DFT results

crystal	symmetry	system	theory	remark	E_vac − EF [eV]
Hf₃Si₂	P4/mbm, No. 127	(100)-oriented surface, t_film = 14.0 Å	LDA	-	4.08
L12 TaIr₃	-	(111)-oriented surface, t_film = 9.1 Å	optB88-vdW	-	4.94
CaGa3Si	I4mm	(100) surface, 4.5 Å film	PBE+D3	-	4.19
AlCu	-	thin film exposing the (110) face, ca. 14 Å thick, outermost aluminum exchanged for tin	PBEsol	-	3.99
TaSe2	-	sheet	r2SCAN	-	5.53
TiNbO4	Imm2	(100) surface, 3.9 Å film	PBEsol	-	3.61
rock-salt YSe	Fm-3m	(001) surface, 17.1 Å film	PBEsol	-	2.71
FeNiB2	Pmn21	(010) surface, 20.8 Å film	r2SCAN	doubtful	4.39
La₃Sc	Imm2, No. 44	(100)-oriented surface, t_film = 9.0 Å	optB88-vdW	-	3.02
PdNiGeSi	P21/m	(001) surface, 6.0 Å film	r2SCAN+rVV10	-	4.64
Y₄AgHg₂In	R3̄m, No. 166	(112̄0)-oriented surface, t_film = 12.9 Å	PBEsol	-	3.66
ordered Hf₀.₅Ti₀.₅N	Pmmn, No. 59	(010)-oriented surface, t_film = 8.7 Å	LDA	-	2.57